Calculated properties

Au2Ba8PdRh (space group P2/m, no. 10)
functional: r2SCAN
electronic density of states N(EF) with SO coupling: 0.48 per eV per atom